Calculations on the magnesium–magnesium complex (Mg_Ti–Mg_Ti) in rutile TiO2 [P4_2/mnm, tetragonal] (charge -1, spin 1/2, about C1 symmetry, nucleus: Mg with 6 O at 1.90 to 2.07 Å, part of the defect, 2.07 Å from the atom with the most spin) with DD-PBE0 on HSE06 geometries (remark: this charge is never the stable one; the isotropic part lacks core polarization) yield an isotropic hyperfine constant a(²⁵Mg) of 1.61 MHz and a ²⁵Mg axial hyperfine parameter b (A∥ = a + 2b) of -0.24 MHz.
With TASK on r2SCAN geometries, we obtain for magnesium-doped InSb (F-43m) with a dopant concentration of 9.0×10²⁰ atoms/cm³ (6.25% of the indium replaced) (periodic doping, neutral charge state, lattice vectors held at pristine r2SCAN+rVV10 values, SOC off) (remark: not checked against measurements) a distance of the Fermi level below the top of the valence band when as many holes are added to the undoped host's rigid bands of 0.324 eV and a DOS at the Fermi level in the rigid-band approximation (undoped host, same hole density) of 4.6e+21 per eV per cm³.
Calculations on electron-impact ion-pair formation from gas-phase Co(CF3)(CO)3 producing Co(CF3)(CO)2⁻ and CO⁺ with r2SCAN-D4//ωB97X-D3(BJ) (remark: not checked against measurements; the double hybrid and the other functionals disagree; a ground state's spin is unsure) yield a 0 K thermochemical threshold energy of 13.12 eV.
With r2SCAN+rVV10, we obtain for the band of the antisymmetric deformation of CH3 bonded to three Mo (the higher in wavenumber of 2 such; one mode per cell) at the reacting site after the step AlMe2(OiPr) → AlMe(OiPr)* + Me* on uncovered (110) face of molybdenum (cell area 1.1 nm²) (remark: not checked against measurements; the product may have lower forms) an IR intensity per cell with the field normal to the surface of 0.0 km/mol.
Calculations on the ligand transfer F* + SiBr4 → Br* + SiFBr3, which hands Br to a top Al atom (originally bonded to 6 F) on 6-coordinate surface site on α-AlF3(01-12) (1.92 nm² surface cell) with HSE06-D3(BJ)//r2SCAN+rVV10 (remark: r2SCAN+rVV10 missed its lab check on barriers; the saddle may be that of another motion) yield an E_TS − E_intermediate of 0.30 eV, a transition-state energy vs. reactants at infinite separation of -0.39 eV and a reverse barrier from the adsorbed products of 0.38 eV.
With PW6B95-D3(BJ)//ωB97X-D3(BJ), we obtain for gaseous Co(cyclo[C(CH2CH2)CHCHCHCH])(EtCp) (remark: a species has a lower, rearranged form) a spin-state splitting (singlet minus triplet) of 11.5 kJ/mol.
With r2SCAN with HSE06 band edges, we obtain for scandium-site platinum (Pt_Sc) in cubic Sc2O3 [Ia-3, cubic] (24d site, 6 oxygen neighbours, average distance 2.12 Å, growth conditions that minimize the formation energy, with platinum at 0 eV and scandium at -8.01 eV relative to the pure elements) (remark: not checked against measurements) a charge-state -3 formation energy (E_F at the VB maximum) of 12.61 eV and a defect formation enthalpy with the Fermi energy at midgap of 1.59 eV.
With r2SCAN, we obtain for magnesium-site osmium (Os_Mg) in rock-salt MgO (spin state with total moment 1 μB for defect charge +1 and 0 μB for defect charge 0) a configuration coordinate displacement ΔQ for the +1/0 transition of 1.04 amu^½ Å and a ΔR_max between charge states +1 and 0 of 0.09 Å.